[vdW-DF-C09] trigonal CdHfMoO₆ (P312): computed min. direct gap = 2.255 eV
[vdW-DF2] WNbSe2Te2 (P3m1): DOS within ~0.2 eV of EF = 0.565 states/eV per atom
[DFT (PBE)] monoclinic Cr₂Pt₃P₂ (C2/c): magnetic moment per atom = 0.71 Bohr magnetons per atom
[r2SCAN meta-GGA] rutile-type WO₂: DOS within ~0.2 eV of EF = 0.231 states/eV per atom, shear modulus (VRH average) = 163.9 GPa, aggregate Young's modulus Y (VRH) = 419.5 GPa, C11 = 469.6 GPa, C12 = 352.3 GPa, C13 = 168.0 GPa
[vdW-DF-cx] hexagonal Be₅Zn (P6/mmm) (remark: doubtful: the result may have an error that comes from the set-up or the analysis): incompressibility = 180 GPa
[PBE+D3(BJ)] rhombohedral ZnGa₂S₄ (R3̄m): computed energy band gap = 1.05 eV
[PBE+U] rhombohedral Cs₄Ni₃ZnF₁₂ (R3̄m): a = 6.188 angstrom, c lattice constant = 29.90 angstrom
[MACE-MPA-0 (machine-learned potential)] rhombohedral Rh₅PtB₆ (R32), (0001) in-plane biaxial strain of +0.5%: V/N = 10.3 A^3/atom
[SevenNet-0 (machine-learned potential)] Ag3ClBr2 (P-3m1) (remark: without LO-TO splitting): highest optical phonon frequency at Γ = 147 cm⁻¹
[DFT (PBE)] hcp Cu, (112̄0) in-plane biaxial strain of -2.4% (remark: doubtful): total energy per atom referenced to zero strain = 9.835 meV per atom
[r2SCAN meta-GGA] tetragonal W₃MoO₁₂ (P4/mmm), (110) in-plane biaxial strain of +1.2%: total energy per atom referenced to zero strain = 5.236 meV per atom, ⟨σ∥⟩ (tension positive) = 5.228 GPa
[PBE+D3(BJ)] InGa3SeS3 (P3m1), +1.6% biaxial strain in the (0001) plane: V/N = 23.9 A^3/atom